First-principles data

## Na2Zn2Si2O7 (C2)
DFT-r2SCAN results
magnetization M: 0.0 μB per atom

## Se₄Tl₂Zn (Fd-3m, No. 227)
HSE06+D3 results
magnetization M: 0.0 μB per atom